DFT results

We ran r²SCAN on HSE06 geometries on a pair made of an aluminum substitutional and carbon in an interstitial position in diamond cubic Si (charge 0, spin 1/2, about C2v symmetry, nucleus: Si with 3 Si at 2.33 to 2.34 Å and 1 Al at 2.35 Å, 3.51 Å from the atom with the most spin, mean of 2 alike) (remark: the isotropic part lacks core polarization) and found that its isotropic ²⁹Si hyperfine coupling a is -40.9 MHz and its axial ²⁹Si hyperfine coupling b (A∥ = a + 2b) is -4.92 MHz.